{"formula": "SrLuCuS3", "sg": "Cmcm", "case": "Li on Sr's site, in the growth that favours it most", "xc": "r2SCAN with HSE06 band edges", "defect formation enthalpy with the Fermi energy at midgap [eV]": 0.10}
{"formula": "AlSiSe3(10-12)", "sg": "P-31m", "case": "top layer a half-occupied layer of Se, then a half-occupied layer of Se, AlSi, a half-occupied layer of Se and 2 Se", "xc": "r2SCAN+rVV10", "Δz of surface Se (positive away from the slab center) [Å]": -0.06}